DFT results

Q: What does r²SCAN give for Sc<sub>4</sub>MgAl<sub>8</sub> [R3m]?
A: The largest atomic moment is 0.44 μB, the magnetisation is 0.11 T, the size of the spin polarisation at Fermi level is 10 % and the lead of parallel spins over the best other order is 29 meV per magnetic atom.

Task: estimate the r²SCAN result for Cu2Mn2OTe2 [I4/mmm].
Answer: largest atomic moment 3.85 μB, magnetisation 0.00 T and lead of parallel spins over the best other order -185.7 meV per magnetic atom

Task: estimate the r²SCAN+U result for FeV<sub>2</sub>O<sub>5</sub> [P1] (remark: the magnetic order is undecided).
Answer: largest atomic moment 3.82 μB, magnetisation 0.29 T and lead of parallel spins over the best other order -30.8 meV per magnetic atom

Q: What does GGA-PBE give for GdSI [Pmmn]?
A: The largest atomic moment is 6.88 μB, the magnetisation is 0.00 T and the lead of parallel spins over the best other order is -6 meV per magnetic atom.

Task: estimate the r²SCAN result for CuCr<sub>2</sub>Se<sub>2</sub>SCl [P4<sub>1</sub>].
Answer: largest atomic moment 2.90 μB and lead of parallel spins over the best other order 12 meV per magnetic atom

Q: What does r²SCAN give for Fe<sub>3</sub>ZnH [Pm-3m]?
A: The largest atomic moment is 2.32 μB, the magnetisation is 1.69 T, the size of the spin polarisation at Fermi level is 53 % and the lead of parallel spins over the best other order is 164 meV per magnetic atom.

Q: What does GGA-PBE give for La<sub>2</sub>S [P-3m1]?
A: The largest atomic moment is 0.21 μB, the magnetisation is 0.00 T, the size of the spin polarisation at Fermi level is 0.0 % and the lead of parallel spins over the best other order is -13 meV per magnetic atom.

Q: What does r²SCAN+U+rVV10 give for NiInCl<sub>3</sub> [Pnma]?
A: The largest atomic moment is 1.67 μB, the magnetisation is 0.00 T and the lead of parallel spins over the best other order is -1 meV per magnetic atom.

Q: What does r²SCAN give for CuFeF<sub>6</sub> [P4<sub>2</sub>nm]?
A: The largest atomic moment is 3.84 μB, the magnetisation is 0.37 T and the lead of parallel spins over the best other order is 8 meV per magnetic atom.

Q: What does r²SCAN+U+rVV10 give for Mn2CrBr2Cl4 [P21/c]?
A: The largest atomic moment is 4.43 μB, the magnetisation is 0.00 T and the lead of parallel spins over the best other order is -17.9 meV per magnetic atom.

Q: What does r²SCAN give for NiCr<sub>2</sub>Se<sub>4</sub> [C2/m]?
A: The largest atomic moment is 2.81 μB, the magnetisation is 0.00 T and the lead of parallel spins over the best other order is -35 meV per magnetic atom.

Q: What does r²SCAN+rVV10 give for MnSb<sub>2</sub>S<sub>4</sub> [P2<sub>1</sub>/m]?
A: The largest atomic moment is 4.26 μB, the magnetisation is 0.00 T and the lead of parallel spins over the best other order is -13.1 meV per magnetic atom.

Q: What does r²SCAN+rVV10 give for MoBr<sub>2</sub>Cl [Pmmn]?
A: The largest atomic moment is 1.75 μB, the magnetisation is 0.00 T and the lead of parallel spins over the best other order is -533.9 meV per magnetic atom.

Task: estimate the r²SCAN+U result for RhVF6 [R-3].
Answer: largest atomic moment 1.51 μB, magnetisation 0.00 T and lead of parallel spins over the best other order -1 meV per magnetic atom

Task: estimate the r²SCAN+U result for Cd<sub>3</sub>Cr<sub>2</sub>O<sub>6</sub> [C2/m] (remark: the magnetic order is undecided).
Answer: largest atomic moment 2.45 μB, magnetisation 0.53 T and lead of parallel spins over the best other order -0.2 meV per magnetic atom

Task: estimate the r²SCAN+U result for RbCoF4 [Cmcm].
Answer: largest atomic moment 3.07 μB, magnetisation 0.00 T and lead of parallel spins over the best other order -124 meV per magnetic atom